DFT results

We ran a mean-field microkinetic model on r²SCAN+rVV10//rev-vdW-DF2 (worse than guessing on published processes) on ABC-type thermal ALD of Rh on Rh(111) (A = CpRh(η4-butadiene), B = HI, C = H2) (doses: 10 Pa for 2 s then 100 Pa for 10 s then 100 Pa for 10 s, with 5 s purges) (remark: this model missed its lab check; the precursor already loosens a ligand as it lands; the model has no sink for the precursor's carbon, so any that stays limits growth; the slab's lower magnetic state isn't used; self-limited growth) and found that its net Rh growth per cycle (200 °C) is 0.49 atoms/nm², its net Rh growth per cycle (300 °C) is 2.6 atoms/nm² and its net Rh growth per cycle (400 °C) is 2.0 atoms/nm².

When thermal ALD of RhSi on Si-terminated MnP-type RhSi(011) (axes b < a < c) from RhCl3, then Si2H6 (doses: 10 Pa for 2 s then 100 Pa for 10 s, with 5 s purges) is calculated with a mean-field microkinetic model on rev-vdW-DF2 (worse than guessing on published processes) (remark: this model missed its lab check; growth from the precursor alone may be false; some by-products' volatility is assumed; saturation is unsure, as dense layers rebuild the surface; by-products leave only because the model's crowding weakens their binding; self-limited growth; growth may be false, as a reactant would probably just condense), the net Rh growth per cycle (100 °C) is 2.6 atoms/nm² and the net Si growth per cycle (100 °C) is 2.6 atoms/nm².